Simulation summary

ruthenium tetraboride [Pnnm] was studied in WC, where its average DOS within approximately ±0.2 eV of the Fermi level equals 0.241 states/eV per atom.
Within DFT (LDA), TaTi<sub>2</sub>NbSi<sub>4</sub> [Pmmm] (at 16 GPa) is found to have an average DOS within approximately ±0.2 eV of the Fermi level of 0.502 states/eV per atom.